First-principles data

crystal & symmetry & system & functional & remark & result \\
\hline
SrCa3Pt2Pd & R3m & R3m order with 50% unlike pairs & hybrid DFT (HSE06) & - & density of electronic states g(E) within roughly 0.4 eV on either side of the Fermi level 0.267 states/eV per atom \\
FeAu$_9$Cu$_2$ & P4/mmm, No. 123 & fixed FePt$_9$Cu$_2$ cell & DFT-PBEsol & - & density of electronic states g(E) within roughly 0.4 eV on either side of the Fermi level 0.532 states/eV per atom; spin polarization near E$_F$ -56.05 %; largest local magnetic moment (spin contribution) 2.873 Bohr magnetons \\
BiNb2Te3 & P-3m1 & on the lattice of BiSb2Te3 & SCAN+rVV10 & doubtful: a control may not isolate what it is meant to, or may not be quite as described & density of electronic states g(E) within roughly 0.4 eV on either side of the Fermi level 0.521 states/eV per atom \\
Co15AgSn4 & P4/mmm & - & DFT (r2SCAN) & - & density of electronic states g(E) within roughly 0.4 eV on either side of the Fermi level 0.776 states/eV per atom; spin polarization near E$_F$ -58.69 %; largest local magnetic moment (spin contribution) 2.027 Bohr magnetons \\
MgPd4Zn2Ga & Cmmm & at 8 GPa & BEEF-vdW & - & density of electronic states g(E) within roughly 0.4 eV on either side of the Fermi level 0.302 states/eV per atom \\
Pd$_3$TaTeSe$_7$ & Pm, No. 6 & - & DFT (LDA) & - & density of electronic states g(E) within roughly 0.4 eV on either side of the Fermi level 0.409 states/eV per atom \\
Na$_2$CoSe$_2$ & Ibam, No. 72 & moments aligned ↑↑↓ & N12 & - & density of electronic states g(E) within roughly 0.4 eV on either side of the Fermi level 0.766 states/eV per atom; spin polarization near E$_F$ -9.10 %; largest local magnetic moment (spin contribution) 1.863 Bohr magnetons \\
MnAl2Ge & Cmcm & spins ferromagnetic & DFT-PBEsol & - & density of electronic states g(E) within roughly 0.4 eV on either side of the Fermi level 0.486 states/eV per atom; spin polarization near E$_F$ -24.45 %; largest local magnetic moment (spin contribution) 0.387 Bohr magnetons \\